Computed values

1. BGaIn2P4 (Pmm2): r²SCAN-L (remark: doubtful: it includes the strain energy of another functional's geometry) ΔH_f -0.19 eV atom⁻¹
2. HfSb4Sc2Ti4Zr (Amm2): optB88-vdW near-Fermi-level density of states (DOS, window half-width ≈ 0.4 eV) 0.922 states/eV per atom